AgFeCr2O8 (space group P-3m1)
functional: r2SCAN+U
magnitude of e²qQ/h at the Cr site: 0.503 MHz
max. NQR freq. (Cr): 0.251 MHz

LaNi2BiAs (space group P4/nmm)
functional: r²SCAN
magnitude of e²qQ/h at the Bi site: 105 MHz
max. NQR freq. (Bi): 17.4 MHz
electric field gradient V_zz at As: -8.75 ×10²¹ V/m²
arsenic electric field gradient (EFG) asymmetry parameter: 0.00
magnitude of e²qQ/h at the As site: 65.8 MHz
max. NQR freq. (As): 32.9 MHz

LaAsTe (space group Pnma)
functional: r2SCAN+rVV10
magnitude of e²qQ/h at the As site: 227 MHz
max. NQR freq. (As): 116 MHz
electric field gradient V_zz at Te: 5.53 ×10²¹ V/m²
tellurium electric field gradient (EFG) asymmetry parameter: 0.06

Sc4CuZn (space group P4/mmm)
functional: r²SCAN
magnitude of e²qQ/h at the Zn site: 4.13 MHz
max. NQR freq. (Zn): 1.24 MHz